Task: estimate the LAK ΔSCF on r2SCAN geometries result for an O atom (neighbours Ga at 1.83 Å (which has 4 O), Zn at 1.89 Å (4 O), Zn at 1.90 Å (4 O)) in non-crystalline Ga-Zn oxide of metal composition Ga:Zn = 1:1 (undefected host, quenched structure no. 3) (remark: not checked against measurements; a learned potential made the glass).
Answer: oxygen 1s core-level binding energy minus its mean value in the film without defects -0.24 eV

Task: estimate the PBEsol ΔSCF on r2SCAN+rVV10 geometries result for a Si atom (in C3H9Si; bonded to 3 C, and to O of the surface) of reacted SiMe3Cl (split into C3H9Si (on O) and Cl (on Hf)) on bare amorphous HfO2 (coverage 0.84 per nm²) (remark: not checked against measurements; one small patch, and a learned potential made the glass; other products may be lower).
Answer: Si 2p3/2 photoelectron line shift in binding energy, with Si coordinated to 3 C and one Cl in TMCS vapor set to zero -0.97 eV

Task: estimate the RPBE on rescaled PBEsol geometries result for adsorbed atomic C on the (111) surface of Co in Fm-3m (unreconstructed, with the B step (close-packed, with a triangular microfacet), on the vicinal (332) surface with terraces 11.3 Å wide, one C per 7.3 Å of step, with C at the step, bonded to 1 Co of the step's foot, 2 Co of the terrace and 2 Co of the step's edge) (remark: not checked against measurements; a single point with large forces left, so relaxing it would change the energy).
Answer: ΔE vs. lowest-energy terrace site -0.27 eV

Task: estimate the r2SCAN+rVV10//rev-vdW-DF2 result for the decomposition of the HF adsorbate to F and H adatoms on aluminum-terminated Ni2Al3(10-11) (remark: the same calculation in rev-vdW-DF2 missed its lab check).
Answer: reaction barrier measured from the adsorbed reactant 0.05 eV and transition-state level on the energy profile, with the gas-phase reactant as zero -0.40 eV

Task: estimate the TASK result for an O vacancy near the interface of SiO2 on the polar faces of 4H-SiC (model 3) (3.2 Å into the amorphous SiO2 from interface 1, the Si face, (0001), of 4H-SiC against SiO2, at a site bonded to 2 Si) (remark: one site in one model; a metastable level in HSE06; the same calculation in HSE06 missed its lab check).
Answer: trap energy E_T − E_V for the +2/+1 transition, with E_V of 4H-SiC 0.35 eV

Task: estimate the PBEsol on HSE06 geometries result for Y on Ge's site in rutile GeO2 in P42/mnm (charge 0, spin 1/2, about Cs symmetry, nucleus: Ge with 6 O at 1.88 to 1.91 Å, 4.28 Å from the atom with the most spin, mean of 2 alike) (remark: the isotropic part lacks core polarization).
Answer: a_iso(⁷³Ge) 1.46 MHz and anisotropic ⁷³Ge hyperfine coupling constant b (A∥ = a + 2b) -0.03 MHz

Q: What does r2SCAN-D4//ωB97X-D3(BJ) give for the product complex of the gas-phase ligand exchange BHCl2 + BH3 → BH2Cl + BH2Cl (spin multiplicity 1) (remark: not checked against measurements)?
A: The ΔH_298 with respect to the isolated reactants is -111.1 kJ mol⁻¹.

Task: estimate the ωB97X-D3(BJ) result for the reactant complex of the gas-phase abstraction Rh(MeCp)(chd) + Br → Rh(cyclo[C(CH2)CHCHCHCH])(chd) + HBr (doublet; chd: 1,3-cyclohexadiene).
Answer: C–H distance (bond broken in the reaction) 1.10 Å, Mayer bond order for the carbon–hydrogen bond that undergoes cleavage in the reaction 0.95, Br-H bond distance (bond that forms during the reaction) 3.05 Å and Br-H Mayer bond order (bond formed by the reaction) 0.00

Q: What does LDA give for Li-Al co-doped wurtzite ZnO with 8.33% Li and 8.33% Al on the cation sites (fully relaxed, one Zn40Li4Al4O48 SQS, uniform switching through the layered hexagonal (P6_3/mmc) structure) (remark: the same calculation in r2SCAN+rVV10 missed its lab check; real films switch at far lower fields)?
A: The forward intrinsic coercive field (maximum-slope estimate from the switching path) is 15.6 MV/cm and the intrinsic coercive field for backward switching, from the steepest slope of the energy path is 14.7 MV/cm.

Q: What does r²SCAN give for an In atom (bonded to 5 O; 3.98 Å from the defect) at an O vacancy holding one H (charge +1; as H on metal; the missing O was bonded to 3 In; nearest metals In at 2.1 Å, In at 2.2 Å, In at 2.2 Å, In at 3.0 Å and In at 3.5 Å) in amorphous InGaZnO_x (In/Ga/Zn molar ratio 4/1/1) (remark: such values missed their lab check, which had only other elements; a learned potential made the glass; the sign means little, as η is near 1)?
A: The ¹¹⁵In C_Q is 175 MHz and the electric-field-gradient (EFG) asymmetry η is 0.98.

Q: What does PW6B95-D3(BJ)//ωB97X-D3(BJ) give for the reactant complex of the gas-phase protolysis MoO2I2 + (CH3)3CNH2 → MoO2((CH3)3CNH)I + HI (spin multiplicity 1) (remark: not checked against measurements)?
A: The ΔH_298 with respect to the isolated reactants is -73.3 kJ mol⁻¹.

Q: What does r2SCAN molecular dynamics give for one impact of a neutral 15 eV Ar atom on initially adsorbate-free p(2×2) asymmetric-dimer Si(100) slab with Cl added at an areal density of 10.2 nm⁻² (θ_i = 0°, b = 1.55 Å from Cl at −0.7 Å and 1.81 Å from Cl at −1.9 Å relative to the top, T_slab = 0 K, depth positive below the host's top atom and negative above) (remark: the total energy wasn't well conserved; one trajectory, not a mean)?
A: The potential energy gain after 43.7 fs is 3.78 eV, the potential energy gain after 55.7 fs is 4.64 eV, the potential energy gain after 138.7 fs is 9.83 eV, the potential energy gain after 297.7 fs is 7.48 eV, the potential energy gain after 423.7 fs is 7.38 eV and the potential energy gain after 555.7 fs is 4.84 eV.

Task: estimate the RPBE//rev-vdW-DF2 result for SiCl4 on Ni-terminated δ-Ni2Si(100) (b < a < c setting) with 7.6 O nm⁻² preadsorbed (A = 1.05 nm²) (remark: the same calculation in rev-vdW-DF2 missed its lab check on clean surfaces; the surface itself rearranges; the layer rearranges into a lower form than its reference; may include a further rebuilding of the surface).
Answer: adsorption energy E_ads (negative = bound) 0.61 eV and E_ads − E_ads(clean surface), positive if weaker 0.53 eV

Task: estimate the transition-state theory on r2SCAN+rVV10 result for the reaction Zn-O + CH3OH → Zn-OCH3 + H-O of one molecule with one Zn-O bond in Zn2SiO4 in non-crystalline form (at a representative 2.11 Å Zn–O bond, with the attacked Zn coordinated by 4 O, and the leaving O by 1 Si and 3 Zn at 83°, 85° and 125° to that bond) (remark: not checked against measurements; a learned potential made the glass; other bonds change too; may be several orders of magnitude too high; the search is unsure in glasses with a metal; a higher saddle may lie on the way; no tunnelling or back reaction).
Answer: log10(r/s⁻¹) for the per-bond rate r at 25 °C and an equilibrium gas pressure of 1 bar -32.8

Task: estimate the RPBE//r2SCAN+rVV10 result for the reaction La(tfac)2* + Htfac(g) → La(tfac)3* + H* (on O) (tfac = trifluoroacetylacetonate) at a top La atom (originally bonded to 6 O) on unfunctionalized hexagonal La2O3(0001) (cell area 1.20 nm²) (remark: not checked against measurements; crowded by its periodic images).
Answer: energy change on ligand uptake 0.31 eV

Q: What does r²SCAN give for a freestanding 0.59 nm thick membrane with (001) surface orientation, made of tantalum monoarsenide (TaAs) in I41md (asymmetric slab of 4 atomic layers, ordered N adlayer (8.4 atoms/nm²) on the Ta-terminated top surface)?
A: The vertical distance of nitrogen above the slab's uppermost atom is 0.95 Å and the minimum distance between adsorbed N and its nearest Ta neighbor is 1.97 Å.